Within revTPSS, a (010) thin film of ordered Hf0.5Zr0.5O2 (t_film ≈ 7 Å, surface ∥ parent {100}_tet, Se replacing the outermost O) is found to have an electron affinity of 4.26 eV.
Within rev-vdW-DF2, a sheet of hexagonal GeSb2Te4 (space group R-3m) (2 layers) is found to have an electron affinity of 4.38 eV.
Within hybrid DFT (HSE06), the (11-20) Zn2BeSSe2 surface (space group #156) (5.7 Å thick film) is found to have an electron affinity of 3.47 eV.
A two-dimensional structure of ordered WS1.5Te0.5 (space group #31) (3 ML) was studied in DFT (LDA) (remark: doubtful), where its electron affinity equals 5.87 eV.
A two-dimensional structure of Bi2Sb2S3Te3 (space group #8) (layer count 1) was studied in PBE+D3(BJ), where its electron affinity equals 4.64 eV.
Within optB86b-vdW, the (001) CaCl2-type calcium bromide surface (6.5 Å thick film) is found to have an electron affinity of 2.41 eV.
Within PBE+rVV10L, a two-dimensional structure of ordered SnS0.5Se0.5 (space group #11) (2 ML) is found to have an electron affinity of 3.70 eV.
A neutral Ge antisite on the Sn site (GeSn) (next to 3 S and 3 Se) in a sheet of Sn2GeS2Se4 (periodic cell with 27 atoms) was studied in DFT (r2SCAN) (remark: doubtful), where its electron affinity equals 5.42 eV.
the (110) rock-salt silver iodide surface (8.5 Å thick film) was studied in DFT-PBEsol, where its electron affinity equals 4.15 eV.
A two-dimensional structure of Janus PtSSe (space group #156) (layer count 1) was studied in rev-vdW-DF2 (remark: doubtful), where its electron affinity equals 4.97 eV.
Within DFT-PBE, the (110) surface of chalcopyrite CuInS2 (space group I-42d) (3.9 Å film) is found to have an electron affinity of 4.06 eV. When CuInS2 (chalcopyrite, I-42d) is measured, the electron affinity is 4.04 eV.
A two-dimensional structure of Sb3GaSe4Te2 (space group #8) (2 ML) was studied in r²SCAN+D3(BJ) (remark: doubtful), where its electron affinity equals 4.57 eV.